Simulation summary

r2SCAN meta-GGA run on BaAuGe (P-6m2), 197Au Mössbauer spectrum finished: gold quadrupole splitting Δ = 3.15 mm/s, Vzz(Au) = 29.7 ×10²¹ V/m², EFG asymmetry parameter η at the Au site = 0.00
r2SCAN+U+rVV10 run on triclinic Cs2RbCu2Br6 (#2) finished: EFG asymmetry parameter η at the Cu site = 0.09